Calculated properties

Ga3CuO5 in P-6m2, spin polarization neglected by r2SCAN meta-GGA => heat of formation -1.76 eV per atom
Cr22Cd7S40 in C2 by r2SCAN meta-GGA => incompressibility 81 GPa
Fe6Hf7Ge6H8(001) in I4/mmm by r2SCAN meta-GGA => surface energy σ 1.45 J m⁻²
BaGe2(11-20) in P-3m1 by r2SCAN meta-GGA => vacuum work function 3.12 eV
SbAsSe4 in C2/m by r²SCAN+rVV10 => theoretical density 5.40 g/cm³, formation energy with respect to competing phases 43 meV/atom, cohesive energy 2.91 eV per atom
Mn7Ni2Mg11Ge10O40 in R-3m by r²SCAN+U => incompressibility 178 GPa
SnCs2GeCl6(211) in Fm-3m by r2SCAN meta-GGA => surface energy σ 0.12 J m⁻²
ScPmSiO5 in P-1 by r2SCAN meta-GGA => theoretical density 5.03 g/cm³, formation energy with respect to competing phases 3 meV/atom
Pd5La(10-11) in P6/mmm by r2SCAN meta-GGA => surface energy σ 1.51 J m⁻²
Ga5Cu2O2N in Cc by r2SCAN meta-GGA => net magnetization 0.00 μB per atom
TlCs3I4(01-18) in R-3m by r2SCAN meta-GGA => surface energy σ 0.08 J m⁻²
Ga4O3 in P1 by r2SCAN meta-GGA => heat of formation -1.29 eV per atom
Al3O5H in Cc by r2SCAN meta-GGA => heat of formation -2.77 eV per atom
CuGa2O4 in I41/amd by r²SCAN+U => incompressibility 188 GPa
SnMg2GeP4 in I-4, carriers: electrons by HSE06 hybrid DFT => minimum vertical separation between the two lowest conduction bands near the CBM (HSE06, up to 5 eV) 0.10 eV
NH4CuF3 in Fdd2 by r²SCAN+U => net magnetization 0.00 μB per atom
MoTaO4 in I41md by r2SCAN meta-GGA => heat of formation -2.54 eV per atom
Ta5Te in P4/mmm, no spin by r2SCAN meta-GGA => V/N 25.1 Å³ per atom
V5B6 in Cmmm by r2SCAN meta-GGA => heat of formation -0.89 eV per atom
Zn3BN3 in R-3 by r2SCAN meta-GGA => theoretical density 4.96 g/cm³, formation energy with respect to competing phases 59 meV/atom, cohesive energy 3.92 eV per atom
BeYbF4 in Pnna by HSE06 hybrid DFT => V/N 12.3 Å³ per atom
Ti16In6AgSe32 in R3m by r2SCAN meta-GGA => heat of formation -1.11 eV per atom
Pb3Se4 in P2 by r²SCAN+rVV10 => theoretical density 7.74 g/cm³, formation energy with respect to competing phases 16 meV/atom, cohesive energy 3.43 eV per atom
Mn2Si3O8 in P2221 by HSE06 hybrid DFT => calculated bandgap 2.18 eV